polar orthorhombic (Pca21) ZrO2 with Er on 6.25% of the cation sites and compensating vacancies on 1.56% of the O sites, (111) film, biaxial strain ε = 0%, one quasi-random cation arrangement in a Zr30Er2O63 cell; r2SCAN+rVV10; unit-cell volume per cation site: 34.24 Å³; mean polar displacement of the anions from their fluorite sites: 0.269 Å; σ∥ (mean in-plane stress, tensile positive): 0.1 GPa
wurtzite-type ZnO with magnesium substituted on 50% of the cation sites, fully relaxed, single Zn24Mg24O48 SQS; r2SCAN+rVV10; unit-cell volume per cation site: 23.43 Å³; axial ratio c/a: 1.581; internal parameter u averaged over the cell: 0.3854
La-doped wurtzite AlN with La on 8.33% of cation sites, filling adjacent (0001) planes one after another, free of stress, Al44La4N48 per cell, easiest unconstrained route found for 180° polarization switching in 48 formula units; r2SCAN+rVV10; volume per cation site (TS): 22.71 Å³; c/a ratio at the saddle point: 1.653; calculated Eg (at the transition state): 2.78 eV
polar orthorhombic (Pca21) ZrO2, (101) film at +3% biaxial strain; r2SCAN+rVV10; unit-cell volume per cation site: 35.08 Å³; mean polar displacement of the anions from their fluorite sites: 0.238 Å; σ∥ (mean in-plane stress, tensile positive): 8.8 GPa
tetragonal (P42/nmc) Hf0.5Zr0.5O2 with Gd on 12.5% of the cation sites, Ce on 6.25% of the cation sites and compensating vacancies on 3.12% of the O sites, stress-free, one quasi-random Hf13Zr13Gd4Ce2O62 cell; r2SCAN+rVV10 (remark: the tetragonal cell is distorted, and is tetragonal only on average; nearer to cubic than to tetragonal); unit-cell volume per cation site: 34.26 Å³
polar orthorhombic Hf0.5Zr0.5O2 (space group 29) with a cation-site Ce fraction of 6.25%, ε = 0% (biaxial), (001) film, Hf15Zr15Ce2O64 SQS supercell, uniform P reversal, spacer and polar layers trading places; r2SCAN+rVV10; volume per cation site (TS): 34.03 Å³; calculated Eg (at the transition state): 2.66 eV
wurtzite GaN with Y on 8.33% of the cation sites, (0001) film at 0% biaxial strain, one quasi-random Ga44Y4N48 cell, lowest unconstrained path found for polarization reversal in 48 formula units; r2SCAN+rVV10; volume per cation site (TS): 24.09 Å³; c/a ratio at the saddle point: 1.649; calculated Eg (at the transition state): 2.16 eV
Ti:HfO2 in the antipolar Pbca phase, 6.25 cation% Ti, in-plane cell vectors of the polar phase's (111) plane scaled by +2% biaxial strain, own orientation of lowest energy, one special quasi-random Hf30Ti2O64 cell; r2SCAN+rVV10; unit-cell volume per cation site: 33.44 Å³; σ∥ (mean in-plane stress, tensile positive): 8.8 GPa
polar orthorhombic (Pca21) Hf0.5Zr0.5O2 with Co on 6.25% of the cation sites and compensating vacancies on 3.12% of the O sites, stress-free boundary conditions, one quasirandom Hf15Zr15Co2O62 simulation cell, whole-cell polarization switching that swaps polar and spacer layers; r2SCAN+rVV10; volume per cation site (TS): 33.46 Å³; calculated Eg (at the transition state): 1.75 eV
polar orthorhombic (Pca21) HfO2 with Ca on 3.12% of the cation sites and compensating vacancies on 1.56% of the O sites, ε = 0% (biaxial), (111) film, Hf31CaO63 SQS supercell, uniform P reversal, spacer and polar layers trading places; r2SCAN+rVV10 (remark: another path to the same state is lower); volume per cation site (TS): 34.72 Å³; calculated Eg (at the transition state): 4.26 eV
monoclinic (P21/c) Hf0.5Zr0.5O2 with Ca on 6.25% of the cation sites and compensating vacancies on 3.12% of the O sites, clamped to the polar phase's (111) plane at +2% biaxial strain, in its own lowest orientation, one quasi-random Hf15Zr15Ca2O62 cell; r2SCAN+rVV10; unit-cell volume per cation site: 33.89 Å³; σ∥ (mean in-plane stress, tensile positive): -2.1 GPa
wurtzite-type Al0.75Sc0.25N with lanthanum substituted on 12.5% of the cation sites, fully relaxed, single Al30Sc12La6N48 SQS; r2SCAN+rVV10; unit-cell volume per cation site: 24.67 Å³; axial ratio c/a: 1.539; internal parameter u averaged over the cell: 0.3941